BaCa4Mg5 (P4/mmm) | r²SCAN | R at λ = 450 nm 60 % | R at λ = 550 nm 61 % | R at λ = 633 nm 58 % | R at λ = 650 nm 58 %
TiPd5 (Cmmm) | r²SCAN | R at λ = 450 nm 66 % | R at λ = 550 nm 67 % | R at λ = 633 nm 67 % | R at λ = 650 nm 67 %
Sr2ScPt7P3 (I-4m2) | r²SCAN | R at λ = 450 nm 44 % | R at λ = 550 nm 54 % | R at λ = 633 nm 55 % | R at λ = 650 nm 57 %
Ba2MgAg4Sn3 (P-4m2) | r²SCAN | R at λ = 450 nm 44 % | R at λ = 550 nm 51 % | R at λ = 633 nm 57 % | R at λ = 650 nm 58 %
Y3Ru2Ga4 (C2/m) | r²SCAN | R at λ = 450 nm 48 % | R at λ = 550 nm 54 % | R at λ = 633 nm 56 % | R at λ = 650 nm 56 %
ZrNi2Ge2 (P4/nmm) | r²SCAN | R at λ = 450 nm 50 % | R at λ = 550 nm 49 % | R at λ = 633 nm 52 % | R at λ = 650 nm 52 %
LaBi2Sb2 (Cmcm) | r2SCAN+rVV10 | R at λ = 450 nm 58 % | R at λ = 550 nm 59 % | R at λ = 633 nm 61 % | R at λ = 650 nm 61 %
Mg3Bi (I4/mmm) | r²SCAN | R at λ = 450 nm 66 % | R at λ = 550 nm 73 % | R at λ = 633 nm 70 % | R at λ = 650 nm 70 %
AgAu6In (Amm2) | r²SCAN | R at λ = 450 nm 53 % | R at λ = 550 nm 70 % | R at λ = 633 nm 78 % | R at λ = 650 nm 79 %
V5Mo4Co (P4/mmm) | r²SCAN | R at λ = 450 nm 57 % | R at λ = 550 nm 58 % | R at λ = 633 nm 61 % | R at λ = 650 nm 61 %
CaMg2Ga6 (P6/mmm) | r²SCAN | R at λ = 450 nm 76 % | R at λ = 550 nm 76 % | R at λ = 633 nm 73 % | R at λ = 650 nm 72 %
NbPd9In2 (P4/mmm) | r²SCAN | R at λ = 450 nm 59 % | R at λ = 550 nm 67 % | R at λ = 633 nm 68 % | R at λ = 650 nm 67 %
Cs2YCd3F12 (R-3m) | r²SCAN | R at λ = 450 nm 2 % | R at λ = 550 nm 2 % | R at λ = 633 nm 5 % | R at λ = 650 nm 5 %
W2RhIr (Pmmm) | r²SCAN | R at λ = 450 nm 59 % | R at λ = 550 nm 62 % | R at λ = 633 nm 59 % | R at λ = 650 nm 59 %
BaMgZn2In2 (P-3m1) | r²SCAN | R at λ = 450 nm 64 % | R at λ = 550 nm 63 % | R at λ = 633 nm 62 % | R at λ = 650 nm 62 %
PaPu2Zn6 (R-3m) | r²SCAN | R at λ = 450 nm 60 % | R at λ = 550 nm 62 % | R at λ = 633 nm 61 % | R at λ = 650 nm 61 %